We ran r2SCAN on Mg2PtSn (#36) and found that its energy of formation is -0.62 eV/atom.
When Mg2Ag6Sn (#12) is calculated with r2SCAN, the nearest neighbours (Mg–Ag) is 2.82 Å, the nearest neighbours (Ag–Ag) is 2.86 Å and the nearest neighbours (Ag–Sn) is 2.90 Å.